DFT results

r2SCAN+rVV10, harmonic run on RbBaP [P4̄2₁m, tetragonal], element: Ba finished: root-mean-square displacement of Ba along one axis at 298 K by r2SCAN with dispersion forces = 0.146 Å